At the r²SCAN with semicore states level, an O atom (bonded to 1 In and 2 Ga at 1.81 to 2.19 Å) in amorphous oxide with a metal composition of In:Ga:Zn = 2:3:1 (non-defective cell, melt-quench realization 1) (remark: such values missed their lab check; a learned potential made the glass) shows an electric quadrupole coupling constant C_Q of the O-17 nucleus of 5.63 MHz.

According to HSE06 on r²SCAN geometries, an O atom (bonded to 2 Ga and 1 Zn; 2.52 Å from the defect) at interstitial H (charge -1; as H on metal; nearest metals Ga at 1.8 Å, Zn at 1.8 Å, Zn at 2.0 Å, Ga at 2.7 Å and In at 3.5 Å) in amorphous InGaZnO4 (cooled at 270 K/ps) (remark: such values missed their lab check; a learned potential made the glass; usually not the lowest form at this charge) has an electric quadrupole coupling constant C_Q of the O-17 nucleus of 4.35 MHz.

According to DFT-r2SCAN, an O atom (bonded to 2 In and 2 Zn; to 1 In and 2 Zn without the defect; 3.60 Å from the defect) at interstitial H (charge -1; as H on metal; nearest metals Zn at 1.6 Å, Zn at 1.7 Å, Ga at 2.8 Å, Zn at 3.3 Å and Ga at 3.3 Å) in amorphous oxide with a metal composition of In:Ga:Zn = 2:1:2 (remark: such values missed their lab check; a learned potential made the glass; usually not the lowest form at this charge; the sign means little, as η is near 1) has an electric quadrupole coupling constant C_Q of the O-17 nucleus of 3.28 MHz and a η (EFG) of 0.91.

According to HSE06 on r²SCAN geometries, an O atom (bonded to 1 In and 2 Ga; 3.35 Å from the defect) at an O vacancy holding one H (charge +1; as H on metal; the missing O was bonded to 1 In and 2 Ga; nearest metals Ga at 1.8 Å, In at 2.2 Å, Ga at 2.3 Å, Ga at 3.4 Å and Ga at 3.7 Å) in amorphous InGaO_x (In/Ga = 1/5) (remark: such values missed their lab check; a learned potential made the glass) has an electric quadrupole coupling constant C_Q of the O-17 nucleus of 5.77 MHz.

At the HSE06 on r²SCAN geometries level, an O atom (bonded to 4 In; 2.88 Å from the defect) at an O vacancy (charge +2; the missing O was bonded to 2 In and 1 Ga; nearest metals In at 2.4 Å, Ga at 2.6 Å, Ga at 2.8 Å, In at 3.0 Å and Ga at 3.2 Å) in amorphous oxide with a metal composition of In:Ga:Zn = 1:2:1 (remark: such values missed their lab check; a learned potential made the glass) shows an electric quadrupole coupling constant C_Q of the O-17 nucleus of -2.74 MHz.

At the HSE06 on r²SCAN geometries level, an O atom (bonded to 3 Ga; 3.31 Å from the defect) at an O vacancy holding one H (charge +1; as H on metal; the missing O was bonded to 2 Ga and 1 Zn; nearest metals Ga at 1.7 Å, Zn at 1.9 Å, Ga at 2.1 Å, Ga at 2.9 Å and In at 3.5 Å) in amorphous oxide with a metal composition of In:Ga:Zn = 1:3:2 (remark: such values missed their lab check; a learned potential made the glass) shows an electric quadrupole coupling constant C_Q of the O-17 nucleus of 6.38 MHz.

According to HSE06 on r²SCAN geometries, an O atom (bonded to 3 In; 2.24 Å from the defect) at an O vacancy holding two H (charge +2; as one H on metal and a hydroxyl; the missing O was bonded to 4 In and 1 Zn; nearest metals Zn at 2.0 Å, In at 2.3 Å, In at 2.6 Å, In at 2.7 Å and In at 2.8 Å) in amorphous In-Zn oxide (In:Zn = 5:1) (remark: such values missed their lab check; a learned potential made the glass) has an electric quadrupole coupling constant C_Q of the O-17 nucleus of 2.96 MHz.

At the LAK on r²SCAN geometries level, an O atom (bonded to 3 In and 1 Zn; 3.27 Å from the defect) at interstitial H (charge +1; as a hydroxyl; nearest metals Ga at 2.5 Å, In at 2.6 Å, In at 2.6 Å, Zn at 2.8 Å and In at 2.9 Å) in amorphous oxide with a metal composition of In:Ga:Zn = 2:1:1 (remark: such values missed their lab check; a learned potential made the glass) shows an electric quadrupole coupling constant C_Q of the O-17 nucleus of -3.40 MHz.

At the LAK on r²SCAN geometries level, an O atom (bonded to 2 In and 1 Ga; 3.50 Å from the defect) at an O vacancy (charge +2; the missing O was bonded to 1 Ga and 2 Zn; nearest metals Zn at 2.4 Å, Zn at 2.5 Å, Ga at 2.7 Å, In at 2.9 Å and Ga at 3.4 Å) in amorphous oxide with a metal composition of In:Ga:Zn = 5:1:3 (remark: such values missed their lab check; a learned potential made the glass; the sign means little, as η is near 1) shows an electric quadrupole coupling constant C_Q of the O-17 nucleus of -4.31 MHz.

According to DFT-r2SCAN, an O atom (bonded to 2 In and 1 Ga; 2.33 Å from the defect) at an O vacancy (charge +2; the missing O was bonded to 3 In and 1 Ga; nearest metals In at 2.2 Å, Ga at 2.3 Å, In at 2.3 Å, In at 2.8 Å and Ga at 3.1 Å) in amorphous InGaO_x (In/Ga = 3/1) (remark: such values missed their lab check; a learned potential made the glass) has an electric quadrupole coupling constant C_Q of the O-17 nucleus of 5.33 MHz and a η (EFG) of 0.22.

According to LAK on r²SCAN geometries, an O atom (bonded to 2 Ga and 1 Zn at 1.88 to 1.96 Å) in amorphous Ga-Zn oxide (Ga:Zn = 1:1) (defect-free, quenched sample 1) (remark: such values missed their lab check; a learned potential made the glass) has an electric quadrupole coupling constant C_Q of the O-17 nucleus of 3.90 MHz.

At the LAK on r²SCAN geometries level, an O atom (bonded to 4 In; 3.63 Å from the defect) at interstitial H (charge +1; as a hydroxyl; nearest metals In at 2.7 Å, In at 2.7 Å, In at 2.8 Å, In at 3.1 Å and In at 3.3 Å) in a-In2O3 (remark: such values missed their lab check; a learned potential made the glass; includes a lasting rearrangement of the glass) shows an electric quadrupole coupling constant C_Q of the O-17 nucleus of -2.33 MHz.

According to DFT-r2SCAN, an O atom (bonded to 2 In and 2 Zn; 2.98 Å from the defect) at interstitial H (charge +1; as a hydroxyl; nearest metals Zn at 2.4 Å, In at 2.5 Å, Zn at 2.5 Å, In at 2.6 Å and In at 2.6 Å) in amorphous oxide with a metal composition of In:Ga:Zn = 4:2:3 (remark: such values missed their lab check; a learned potential made the glass) has an electric quadrupole coupling constant C_Q of the O-17 nucleus of -2.96 MHz and a η (EFG) of 0.58.

At the HSE06 on r²SCAN geometries level, an O atom (bonded to 2 Ga and 1 Zn at 1.84 to 1.94 Å) in amorphous In-Ga-Zn oxide (In:Ga:Zn = 1:3:6) (defect-free, quenched sample 3) (remark: such values missed their lab check; a learned potential made the glass) shows an electric quadrupole coupling constant C_Q of the O-17 nucleus of 5.79 MHz.

At the DFT-r2SCAN level, an O atom (bonded to 1 In and 3 Zn; 3.15 Å from the defect) at interstitial H (charge +1; as a hydroxyl; nearest metals Zn at 2.4 Å, Zn at 2.5 Å, Zn at 2.5 Å, Zn at 2.5 Å and In at 2.6 Å) in amorphous InZnO_x (In/Zn = 1/3) (remark: such values missed their lab check; a learned potential made the glass) shows an electric quadrupole coupling constant C_Q of the O-17 nucleus of -1.51 MHz and a η (EFG) of 0.29.

According to HSE06 on r²SCAN geometries, an O atom (bonded to 3 Ga; 3.30 Å from the defect) at an O vacancy holding one H (charge +1; as H on metal; the missing O was bonded to 3 Ga; nearest metals Ga at 1.8 Å, Ga at 2.0 Å, Ga at 2.3 Å, Zn at 3.2 Å and Ga at 3.3 Å) in amorphous GaZnO_x (Ga/Zn = 2/1) (remark: such values missed their lab check; a learned potential made the glass) has an electric quadrupole coupling constant C_Q of the O-17 nucleus of 4.65 MHz.